substitutional W on the Co site at the coincidence-site interface of Si-terminated CoSi2(111) and β-Si3N4(0001), 1 solute per 0.49 nm², 4:1 surface unit cell match, twist angle 0°, Si3N4 strain -1.2% and -1.2% by GGA-PBEsol (remark: the same calculation in r2SCAN missed its lab check; an idealized interface, with no sites tried inside the Si3N4; depends on the coverage, as the cell is narrow; the fracture surfaces are metastable) → Δ(2γ_int) per solute atom in the Rice-Wang model, solute on the CoSi2 fracture surface (negative = embrittling) 0.22 eV
In-Ga-Zn oxide (amorphous, 2:3:1 metal atomic ratio), O atom (bonded to 1 In and 2 Ga; 3.51 Å from the defect) at an O vacancy (charge 0; the missing O was bonded to 1 In and 2 Ga; nearest metals Ga at 1.7 Å, Ga at 1.8 Å, In at 2.6 Å, In at 3.2 Å and Zn at 3.5 Å) by r2SCAN meta-GGA (remark: not checked against measurements; a learned potential made the glass; with the core hole its sign may differ) → ΔEB(O 1s, initial state) with respect to the pristine-film O average -0.55 eV, ΔEB(O 1s, initial state) with respect to the same site in the defect-free cell -0.03 eV
bare InP(110), recoil ejection of P from the surface, kick 25° from the outward normal at a random open azimuth to the P atom, which has 3 P-In bonds to the surface and lies 0.01 Å below the highest atom, 1.47 nm² cell at 0 K, one trajectory after a recoil of 7.278 eV by r2SCAN molecular dynamics → E⊥(P) at t = 109.46 fs 0.26 eV
SiCl adsorbed on Si-terminated Mo3Si(110) precovered with 14.8 N per nm², periodic surface cell of 1.35 square nanometres by rev-vdW-DF2 (remark: the surface itself rearranges; an adsorbed state may be short-lived; the layer has a lower arrangement that the search missed; may include a further rebuilding of the surface) → d_min(Si_ads-Si_surf) 2.40 angstrom, shortest Si-Mo distance (adsorbate Si, surface Mo) 2.53 angstrom, shortest Cl-Mo distance (adsorbate Cl, surface Mo) 2.53 angstrom, d(Si–Cl) in the adsorbate 2.24 angstrom
baddeleyite-type hafnium oxide, Au_Hf defect, q = -3, Au relaxed into a vacancy–Au_i-like complex, phonon–electron scattering omitted, n_def = 1 × 10^20 cm^-3, directional avg. by r2SCAN + T-matrix and Boltzmann transport (remark: this method missed its lab check on dopants that give free carriers; the host's anharmonic force constants fit less well than usual) → lattice thermal conductivity at room temperature with defect scattering from the mass difference only 13.0 W/m·K
monolayer graphene in vacuum, one impact of a neutral 25 eV Ar atom, perpendicular incidence, impact site 0.1 Å from the centre of the largest hollow among the top atoms, path missing one top C by 1.32 Å and another top C by 1.36 Å, slab temperature 0 K, at the time of peak projectile force by RPBE on r2SCAN geometries (remark: not checked against measurements; one trajectory, not a mean) → E_pot relative to the resting slab plus the isolated projectile 14.92 eV
clean Cu(111), surface Cu atom (bonded to 9 Cu, and to Co of the adsorbate; level with the adsorbate-free surface's top heavy atom; one of 2 alike) beside the adsorbed product of the step CoCp(CO)2 → Co(C5H5)(CO)* + CO*, adsorbate coverage of 1.14 per nm² by r2SCAN ΔSCF on r2SCAN+rVV10 geometries (remark: its lab check passed, but had no case like this; not fully relaxed in its magnetic state; the product may have lower forms) → Cu 2p3/2 core-level binding energy (CLBE, Fermi-level reference, aligned to one measured peak) 932.56 eV, ΔBE(Cu 2p3/2) vs. the substrate peak -0.25 eV, Cu 2p3/2 CLS in the initial-state approximation, relative to the substrate peak -0.26 eV, final-state contribution to the Cu 2p3/2 core-level shift relative to the substrate peak 0.01 eV
amorphous Ga-Zn-O with Ga:Zn = 2:1, Zn atom (bonded to 4 O; 3.74 Å from the defect) at interstitial H (charge -1; as H on metal; nearest metals Ga at 1.6 Å, Ga at 2.5 Å, Ga at 2.9 Å, Ga at 3.0 Å and Ga at 3.2 Å) by r2SCAN meta-GGA (remark: such values missed their lab check; a learned potential made the glass; usually not the lowest form at this charge) → ⁶⁷Zn quadrupolar coupling constant C_Q 28.5 MHz, asymmetry ηQ of the quadrupole coupling tensor 0.89
fluorinated beta-Ga2O3(010), 11.6 F/nm², ligand transfer F* + CH3COCl → Cl* + CH3COF, which hands Cl to a top Ga atom (originally bonded to 3 F and 2 O), in-plane supercell area: 1.37 nm2 by RPBE//r2SCAN+rVV10 (remark: r2SCAN+rVV10 missed its lab check on barriers; a lower path may exist; a more strongly bound state lies off this path; the barrier may be largely the molecule's release from another site; the ligand ends on another atom; the saddle covers only part of the step; the surface is metastable, as it has a lower form) → largest cumulative energy rise from any state to a later one on the reaction and desorption pathway 0.31 eV
the reaction Mo(C6H6)2(g) + 6 NH3(g) → Mo(s) + C6H6(g) + 6 HCN(g) + 9 H2(g) by ωB97M-V with measured sublimation enthalpies (remark: this method missed its lab check) → change in enthalpy on reaction, ΔH, at 298 K 8.85 eV
α-alumina, nearest-neighbor Zn_Al–Y_Al pair, lowest-energy structure taken separately for each charge by r2SCAN meta-GGA (remark: not checked against measurements) → lowest principal value of the elastic dipole tensor for q = -1, EF = E_VBM (positive = expansive) 19.6 eV, middle principal elastic dipole moment at charge -1, Fermi level at VBM (sign convention: positive expands the crystal) 34.7 eV, largest principal value of the elastic dipole tensor in charge state -1 with the Fermi level at the VBM (positive for lattice expansion) 39.2 eV
rutile tin dioxide (#136), Bi_Sn defect, charge 0, spin 1/2, about D2h symmetry by DD-PBE0 on HSE06 geometries → total net spin on bismuth atoms 0.22 electrons, total net spin on oxygen atoms 0.74 electrons, total net spin on tin atoms 0.04 electrons